* hydrogen transfer from cyclo[C(CH3)CH2CH2CH2CH]* to the Al-terminated D0_23-ZrAl3(110) surface, giving cyclo[C(CH3)CH2CH2CHCH]* + H*: optB88-vdW//rev-vdW-DF2 (remark: not checked against measurements) reaction energy with each species adsorbed separately 0.12 eV
* TS2 structure for aqueous-phase Ge–O scission of Ge(OGeH3)(OH)2-OGeH3 (a molecular model of GeO2) by the HF2⁻ anion, 3 further explicit waters, etchant at 1 mol/L, associative path; at this point: H transfer: ωB97M-V/SMD//B3LYP-D4 Wiberg bond index of the Ge–O bond to the leaving group 0.52, net atomic charge of the germanium centre from intrinsic atomic orbitals 1.74 e, IAO partial charge of the leaving oxygen atom -0.87 e
* adsorbed CH3OH → adsorbed CH3O + adsorbed H on Ir(111) bearing 2.5 Me-amd ligands per nm², 1.61 nm² cell, Me-amd: N,N'-dimethylacetamidinate: optB88-vdW//rev-vdW-DF2 (remark: the same calculation in rev-vdW-DF2 missed its lab check on clean surfaces' barriers) barrier height from the adsorbed reactant to the transition state 0.74 eV, activation energy of the reverse reaction from the separately adsorbed products 0.57 eV
* V_O+2H complex in a-InGaO (In:Ga = 1:1), per-site values, averaged: DD-PBE0 + transition-state theory with r2SCAN prefactors (remark: a learned potential made the glass; not checked against measurements) log10 of the per-second rate, lowest barrier, for 2 M–H → M–H + hydroxyl at charge 0 and 100 °C -3.6, log10 of the per-second rate, lowest barrier, for 2 M–H → M–H + hydroxyl at charge 0 and 250 °C 1.2
* polar orthorhombic hafnia (Pca21), Ti_Hf defect, charge +1, spin 1/2, about C1 symmetry, nucleus: O with 1 Ti at 1.89 Å and 2 Hf at 2.22 to 2.52 Å, 2.29 Å from the atom with the most spin: hybrid DFT (HSE06) (remark: a lower, rearranged state exists; the electron may be partly the host's own) isotropic hyperfine interaction with the oxygen-17 nucleus -44.4 MHz, ¹⁷O anisotropic HFCC A_aniso (A∥ = A_iso + 2A_aniso) -59.8 MHz, ¹⁷O quadrupole coupling constant -5.75 MHz, electric field gradient asymmetry parameter 0.56, atomic spin population (Voronoi partitioning) 0.375 electrons, PAW-sphere s spin population of the atom 0.008 electrons
* otherwise H-terminated Si(001)-(2×1), reaction Br* + H* → HBr(g) (recombinative desorption) at facing atoms of two dimer rows (Si-Br and Ge-H), computational cell spanning 2.36 nm^2: HSE06-D3(BJ)//r2SCAN+rVV10 (remark: r2SCAN+rVV10 missed its lab check on barriers; no saddle was found) barrier height ΔE‡ 3.04 eV
* Hf(HBr)(NH2)Br3 adsorbed on Hf/N-terminated HfN(100): rev-vdW-DF2 nearest surface N distance from adsorbate Hf 2.15 Å, shortest bond from adsorbate Hf to surface Hf 3.17 Å, nearest surface Hf distance from adsorbate Br 2.76 Å, nearest surface Hf distance from adsorbate N 2.26 Å, length of the longest Hf-Br bond within the adsorbed species 3.06 Å, Br–H bond distance in the adsorbate 1.44 Å
* surface reaction CH3CH2OH* → CH3CHOH* + H* on the (110) face of molybdenum with 1.1 preadsorbed C6H5CH3 per nm², periodic surface cell of 1.75 square nanometres: optB88-vdW//rev-vdW-DF2 (remark: the same calculation in rev-vdW-DF2 missed its lab check on clean surfaces' barriers; the clean surface's cell may differ in width) ΔEa,app (covered − clean), with gas-phase reference states 0.09 eV
* Na interstitial near the SiO2/Si3N4 interface, 4.4 Å inside a-Si3N4 from interface 2, N coordination number 4 (q = +1) and 4 (q = -1): hybrid DFT (HSE06) (remark: one site in one model; a metastable level; this method missed its lab check) thermodynamic transition level ε(+1/0) relative to the valence band maximum of amorphous Si3N4 2.86 eV, trap level (+1/0) below EC of a-Si3N4 1.58 eV, thermodynamic transition level ε(+1/0) relative to the valence band maximum of amorphous SiO2 5.20 eV, trap level (+1/0) below EC of a-SiO2 2.27 eV, thermodynamic transition level ε(0/-1) relative to the valence band maximum of amorphous Si3N4 1.63 eV, trap level (0/-1) below EC of a-Si3N4 2.82 eV
* surface-bound CH3CH(CH3)NCHCH3 on aluminum-terminated Ni2Al3(10-11): optB88-vdW//rev-vdW-DF2 (remark: the same calculation in rev-vdW-DF2 missed its lab check) binding energy to the surface (negative if bound) -2.36 eV, formation energy E_f with respect to gaseous CH4, NH3 and H2 2.12 eV
* a single Ga adatom on 4H-SiC(0001), with one H on each top Si atom: rev-vdW-DF2 (remark: the same calculation in r2SCAN+rVV10 missed its lab check on barriers) adatom migration barrier for hopping in the most favourable direction 0.030 eV
* unsupported 4-cation-layer Hf0.5Zr0.5O2 (010) slab cleaved from the antipolar Pbca phase, 10.0 x 5.2 x 5.1 Å reference cell for hkl, interleaved Hf and Zr planes, uncovered surfaces: r2SCAN+rVV10 (remark: not checked against measurements; it may have no barrier to the lower form; only metastable) E_surf (mean of both faces) 2.05 J/m^2, ΔE vs. bulk monoclinic (P21/c) 832.7 meV per cation, energy relative to the most stable structure found for this film 71 meV per cation, magnitude of the vacuum potential step across the slab 0.01 eV
* (0001)-oriented α-Al2O3 with its surface hydroxylated to 15.3 bridging OH per nm², C atom (in a molecule with no bond to the surface; bonded to 3 H and C; one of 4 alike) of intact adsorbed Si(OEt)4, at a coverage of 0.73/nm²: HSE06 ΔSCF on r2SCAN+rVV10 geometries (remark: not checked against measurements) C 1s core-level shift (CLS) relative to C bonded to 3 H and C in gas-phase Si(OEt)4 -0.81 eV
* bare Ni(111), ordered monolayer of the carboxylic acid C12H25NO2 (R-COOH → RCOO* + ½ H2, R = 11-aminoundecyl), 4.81 molecules per nm², 1 per cell: r2SCAN+rVV10 on rev-vdW-DF2 geometries (remark: not checked against measurements) reaction energy per molecule relative to the uncoated surface and gas-phase molecules (negative = favorable) -2.17 eV, Φ_bare 5.02 eV
* single Pd adatom on TiN(111) with 1 ML of O occupying the sites of the next N layer: transition-state theory on rev-vdW-DF2 with r2SCAN+rVV10's prefactor (remark: the same calculation in r2SCAN+rVV10 missed its lab check on barriers; an idealized termination) adatom hop rate per path along the easy diffusion direction at 25 °C 4.3e+09 s⁻¹, adatom hop rate per path along the easy diffusion direction at 100 °C 1.2e+10 s⁻¹, adatom hop rate per path along the easy diffusion direction at 250 °C 4.2e+10 s⁻¹
* cubic OsSi (osmium monosilicide) (Pm-3m), freestanding [110]-oriented nanowire, 0.56 nm in diameter,, 8-atom Os4Si4 repeat unit: PBEsol on rescaled r2SCAN geometries (remark: not checked against measurements) energy per atom relative to the bulk crystal at 0 K 1.616 eV/atom, excess energy per unit nominal surface area at 0 K 2.85 J/m^2
* glassy Ga2O3, Ga atom (bonded to 4 O; to 5 O without the defect; 3.86 Å from the defect) at an O vacancy holding two H (charge +2; as one H on metal and a hydroxyl; the missing O was bonded to 3 Ga; nearest metals Ga at 1.9 Å, Ga at 2.3 Å, Ga at 2.5 Å, Ga at 2.7 Å and Ga at 2.9 Å): DFT (r2SCAN) (remark: not checked against measurements; a learned potential made the glass; without the cell's charged background, about 0.2 eV higher per unit of positive charge; with the core hole its sign may differ) initial-state Ga 1s core-level binding energy shift relative to the Ga average in the defect-free film 0.46 eV, change in the atom's initial-state Ga 1s binding energy on introducing the defect 0.35 eV
* O vacancy in amorphous Sn–Zn–O with a cation ratio Sn:Zn of 1:2, average of 7 sites, O surrounded by 1 Sn + 2 Zn, Fermi level set to the CBM, referenced to ½O2: hybrid DFT (HSE06) (remark: a learned potential made the glass; not checked against measurements) defect formation energy E^f[X^q] for q = +2 2.97 eV
* gas-phase proton-transfer reaction RhClI2 + HI → RhI3 + HCl: ωB97X-D3(BJ) (remark: a ground state's spin is unsure) molar activation entropy from infinitely separated reactants along the singlet reaction path at 1 bar and 298 K -153.6 J/(mol K), vibrational zero-point component of Δ‡H on the singlet PES referenced to the separated reactants 1.3 kJ mol⁻¹
* iridium interstitial in amorphous CaMgSi2O6, +3 charge state, Fermi level at the middle of the gap, averaged over supercells using the most stable site in each: DFT (r2SCAN) (remark: not checked against measurements; a learned potential made the glass) heat of solution relative to bulk Ir 5.07 eV, solution energy (atomic Ir reference) -2.04 eV
* TiSi (Pnma), I migration by the interstitial mechanism, at rest I takes a site of Si and pushes that atom out, in the fastest direction, along [100]: PBEsol + harmonic transition-state theory on rescaled r2SCAN geometries and vibrations (remark: not checked against measurements; the lowest interstitial has a host atom off its site, which may take a high barrier to reach; in the undisturbed crystal it would dissolve less, bind to vacancies much more strongly and perhaps move faster; the small cell strains the interstitial, raising its energy; the small cell strains the saddle, raising its energy; one saddle of the network is mostly a move of host atoms, with an assumed prefactor; most of the impurity would be trapped at vacancies, so a measured diffusivity would be lower) log10 of the diffusion coefficient in m²/s at 100 °C -34.5, log10 of the diffusion coefficient in m²/s at 400 °C -22.0, log10 of the diffusion coefficient in m²/s at 800 °C -16.3, apparent activation energy of the diffusion coefficient at 400 °C 2.07 eV, common logarithm of the diffusion frequency factor D₀ in m²/s at 400 °C -6.5
* amorphous Ga-Zn oxide (Ga:Zn = 1:1), O atom (bonded to 1 Ga and 3 Zn; 3.87 Å from the defect) at interstitial H (charge +1; as a hydroxyl; nearest metals Ga at 2.4 Å, Zn at 2.7 Å, Ga at 2.8 Å, Zn at 2.8 Å and Ga at 3.4 Å): HSE06 on r2SCAN geometries (remark: such values missed their lab check; a learned potential made the glass) ¹⁷O NMR quadrupolar coupling parameter C_Q -2.95 MHz
* OH-terminated α-cristobalite SiO2(101) with 4.9 single Si-OH groups per nm², band of the Si-O stretch of OH bonded to Hf and Si (one mode per cell) at the reacting site before the step O-HfI3* + H2S → O-HfI2(SH)* + HI (earlier: HfI4 binds at O-H and loses I as HI), slab model with a cell area of 1.6 nm²: r2SCAN+rVV10 (remark: not checked against measurements; less sure, as it couples to atoms that were held) infrared intensity per cell for polarization perpendicular to the surface 49 km/mol
* the gas-phase protolysis ScHCl2 + H2 → ScH2Cl + HCl: collision-limit rate theory on r2SCAN-D4//ωB97X-D3(BJ) (remark: the same calculation in ωB97M-V missed its lab check on rates; no saddle was found, and the real rate may be far lower) upper limit to log₁₀ k at 100 °C (high-pressure limit, k in cm³ molecule⁻¹ s⁻¹) -40.0, upper limit to log₁₀ k at 200 °C (high-pressure limit, k in cm³ molecule⁻¹ s⁻¹) -33.2, upper limit to log₁₀ k at 300 °C (high-pressure limit, k in cm³ molecule⁻¹ s⁻¹) -28.8, upper limit to log₁₀ k at 400 °C (high-pressure limit, k in cm³ molecule⁻¹ s⁻¹) -25.7
* tetragonal HfSiO4 (hafnium silicate) (I41/amd), V_O–F_O pair, charge 0, spin 1/2, about Cs symmetry, nucleus: F with 2 Hf at 2.06 to 2.27 Å and 1 Si at 2.35 Å, part of the defect, 2.35 Å from the atom with the most spin: PBEsol on HSE06 geometries (remark: this charge is never the stable one) atomic spin population (Voronoi partitioning) 0.060 electrons
* hexagonal gallium nitride, Fe_Ga–F_N pair, charge +1, spin 2, about Cs symmetry, nucleus: N with 3 Ga at 1.91 to 1.94 Å and 1 Fe at 1.95 Å, 1.95 Å from the atom with the most spin: r2SCAN on HSE06 geometries CQ(¹⁴N) -1.12 MHz, atomic spin population (Voronoi partitioning) 0.116 electrons
* the gas-phase protolysis SiH(CH3)(OCH3)2 + CH3OH → SiH(OCH3)3 + CH4: transition-state theory with Eckart tunneling on PW6B95-D3(BJ)//ωB97X-D3(BJ) (remark: the same calculation in ωB97M-V missed its lab check on rates) base-10 logarithm of the limiting high-pressure rate constant k∞ in cm³ molecule⁻¹ s⁻¹ at 100 °C -36.0, base-10 logarithm of the limiting high-pressure rate constant k∞ in cm³ molecule⁻¹ s⁻¹ at 200 °C -31.7, base-10 logarithm of the limiting high-pressure rate constant k∞ in cm³ molecule⁻¹ s⁻¹ at 300 °C -28.8, base-10 logarithm of the limiting high-pressure rate constant k∞ in cm³ molecule⁻¹ s⁻¹ at 400 °C -26.8
* SiI3OCH3* → SiI2OCH3* + I* on O-precovered, Si-terminated NbSi2(10-12) (11.7 O/nm²), periodic surface cell of 1.53 square nanometres: rev-vdW-DF2 (remark: this method missed its lab check on clean surfaces' barriers; the surface itself rearranges; the layer has a lower arrangement that the search missed; the layer rearranges into a higher form than its reference, and a lower one may exist; may include a further rebuilding of the surface) barrier height from the adsorbed reactant to the transition state 0.69 eV
* monoclinic zirconium dioxide (P21/c), Sr_Zr–N_O pair, charge +2, spin 1/2, on the O site with 3 Zr at a mean 2.09 Å, about C1 symmetry, nucleus: Zr with 7 O at 2.01 to 2.35 Å, 3.15 Å from the atom with the most spin: hybrid DFT (HSE06) (remark: the isotropic part is numerically unsure by about 3 MHz; the isotropic part lacks core polarization) A(⁹¹Zr) principal value (smallest in magnitude) -11.5 MHz, intermediate-magnitude principal value of the ⁹¹Zr hyperfine tensor -11.8 MHz, largest-magnitude principal value of the ⁹¹Zr hyperfine tensor -18.3 MHz
* BCl3 adsorbed on hydroxyl-terminated MgO(111) with 13.1 bridging OH groups per nm², molecular adsorption, coverage 1.09 nm⁻²: r2SCAN+rVV10 (remark: a bond of the surface opens) minimum B-O distance between adsorbate B and surface O 1.36 Å, min. d(H···Cl), H-bond with surface O-H as the donor 1.90 Å, largest B-Cl bond length change, adsorbed minus free molecule 0.269 Å
* Pt(CH3)2(cod) + SiH2Cl2 → Pt(SiHCl2)(CH3)(cod) + CH4 in the gas phase (cod = 1,5-cyclooctadiene), cod: 1,5-cyclooctadiene: PW6B95-D3(BJ)//ωB97X-D3(BJ) (remark: not checked against measurements) singlet TS enthalpy at 298 K with respect to the isolated reactants (step 1 of 2) 46.6 kJ mol⁻¹
* otherwise clean GaAs(110) surface, reaction AsH2C(CH3)3(g) + Cl* → AsHC(CH3)3* + HCl(g) (exchange with a surface group; the molecule's H atom bonds to the surface group's Cl atom, and the rest of the molecule stays on the surface) at a surface Ga atom, co-adsorbed H on an adjacent As, slab supercell with 1.35 nm² surface area per side: ωB97M-V//r2SCAN+rVV10 (remark: not checked against measurements) pre-reaction adsorption energy, negative when bound -1.10 eV, net reaction energy including product desorption, from separated reactants to separated products 0.81 eV